First-principles data

With r2SCAN, we obtain for tetragonal PbTiO3 [P4mm] (at 4 GPa) (remark: doubtful) a conduction-band effective mass of 0.78 m₀.
With PBEsol, we obtain for ZrTiO4 [C2/m] (+2.4% uniaxial strain along [010], other dimensions held) a harmonic mean of the directional hole effective masses of 2.721 m₀, an elastic strain energy of 5.914 meV/atom and a uniaxial stress (tension positive) of 6.290 GPa.
Calculations on ordered Pt2Si0.5Ge0.5 [P-6m2] with PBE yield an average DOS within approximately ±0.2 eV of the Fermi level of 0.463 states/eV per atom.
Calculations on ordered Ge0.4Si0.6 [R-3m] (+4.5% biaxial strain in (11-20), no Poisson relaxation) with GFN1-xTB (tight binding) yield a calculated minimum vertical band gap of 0.361 eV.